First-principles data

Task: estimate the PET-OMat-S (machine-learned potential) result for AgCu2AuSn2 in Cmcm, No. 63.
Answer: bulk elastic modulus 82 GPa

Task: estimate the DFT (PBEsol) result for CoAsO4 in Imma, No. 74.
Answer: bulk elastic modulus 128 GPa

Task: estimate the PET-OMat-S (machine-learned potential) result for Mg4SnTeSe4 in Cm, No. 8.
Answer: bulk elastic modulus 31 GPa

Task: estimate the PET-MAD-S 1.6+D3(BJ) (machine-learned potential) result for Ba3Sr3Ta2N6 in Pm, No. 6.
Answer: bulk elastic modulus 41 GPa